According to r²SCAN with semicore states, an O atom (bonded to 2 Ga and 1 Zn at 1.78 to 1.98 Å) in low-density a-InGaZnO₄ model with ρ = 4.75 g·cm⁻³ (quenched structure 7, no defects) (remark: such values missed their lab check; a learned potential made the glass; the sign means little, as η is near 1) has a ¹⁷O quadrupolar coupling constant C_Q of -4.57 MHz.